LaPTe (P2₁/m) by r²SCAN+rVV10 -> CIELAB lightness L* 66, CIE 1976 a* coordinate -1, CIE b* -2, C* (CIELAB color) 2
RhZr2Te4 (C2/m) by r²SCAN+rVV10 -> CIELAB lightness L* 70, CIE 1976 a* coordinate 5, CIE b* 5, C* (CIELAB color) 7